We ran DFT-r2SCAN on BiGaPt₂Zr₂ in I-42d, no. 122 (+1% biaxial strain in the (110) plane) and found that its computed smallest direct gap is 0.978 eV.